First-principles data

Calculations on the reaction [C6H6N]* + HfCl4 → Cl* + [C6H6N]HfCl3 at a full inhibitor layer of aniline (bound by aniline + OH* → C6H6N* + H2O; 4.6 per nm²) on hydroxylated monoclinic HfO2(-111), with 2.3 terminal OH and 2.3 bridging OH per nm² (1.31 nm² cell, gas at 10 Pa) with transition-state theory on optB88-vdW//r2SCAN+rVV10 (remark: not checked against measurements; with estimated vibrations) yield a log10 k in s⁻¹ for the product desorption step at 250 °C of 11.9.

With transition-state theory on rev-vdW-DF2//r2SCAN+rVV10, we obtain for the reaction O-H* + Ru(EtCp)2 → O-Ru(EtCp)* + EtCpH (Ru(EtCp)2 = bis(ethylcyclopentadienyl)ruthenium) at a full inhibitor layer of acetylacetone (enol) (bound by Hacac → C5H7O2* + H*; 0.7 per nm²) on a-SiO2 with an OH site density of 4.1 sites/nm² (supercell area 1.45 nm², p_gas = 10 Pa) (remark: not checked against measurements; one patch of a glass that a learned potential made; the slab has a lower form; with estimated vibrations) a log10 k in s⁻¹ for the product desorption step at 250 °C of 1.5 and a log10 of the fraction of impinging molecules that react at 250 °C of -17.8.

Calculations on the reaction [CH3S]* + Ru(tmm)(CO)3 → [CH3S]Ru(tmm)(CO)2* + CO (Ru(tmm)(CO)3 = tricarbonyl(trimethylenemethane)ruthenium) at a full inhibitor layer of methanethiol (bound by MeSH → CH3S* + ½ H2; 6.1 per nm²), less one molecule per cell, on Cu(111) (clean surface) (supercell area 1.48 nm², p_gas = 10 Pa) with transition-state theory on optB88-vdW//r2SCAN+rVV10 (remark: not checked against measurements; the separated products may be too high; with estimated vibrations) yield a log10 k in s⁻¹ for the product desorption step at 250 °C of 7.7.

With transition-state theory on HSE06-D3(BJ)//r2SCAN+rVV10, we obtain for the reaction O-H* + Si3H8 → O-SiH2(SiH3)* + SiH4 on a-Al2O3 with an OH site density of 7.2 sites/nm² (supercell area 1.11 nm², p_gas = 10 Pa) (remark: not checked against measurements; one patch of a glass that a learned potential made; other bonds change too; the slab has a lower form; with estimated vibrations) a log10 k in s⁻¹ for the product desorption step at 250 °C of 13.0.

With transition-state theory on r2SCAN+rVV10, we obtain for the reaction MoOCl3* + H2 → MoHOCl2* + HCl on disordered RuO2 layer on Ru(0001), with 3.8 OH per nm² (a model of ruthenium's native oxide), carrying the product of O-H* + MoOCl4 → O-MoOCl3* + HCl (supercell area 1.57 nm², p_gas = 10 Pa) (remark: not checked against measurements; one patch of a glass that a learned potential made) a log10 k in s⁻¹ for the product desorption step at 250 °C of 11.9 and a log10 of the fraction of impinging molecules that react at 250 °C of -11.8.

With transition-state theory on r2SCAN+rVV10, we obtain for the reaction N-H* + HfCl4 → N-HfCl3* + HCl at a full inhibitor layer of pinacolborane (bound by HBpin + H* → BC6H12O2* + H2; 1.7 per nm²), less one molecule per cell, on NH2/NH-terminated amorphous Si3N4 (4.3 NH2/nm², 4.3 NH/nm²) (supercell area 1.16 nm², p_gas = 10 Pa) (remark: not checked against measurements; its edge-sharing tetrahedra may be unusually reactive; one patch of a glass that a learned potential made; the slab has a lower form; with estimated vibrations) a log10 k in s⁻¹ for the product desorption step at 250 °C of 10.8 and a log10 of the fraction of impinging molecules that react at 250 °C of 0.0.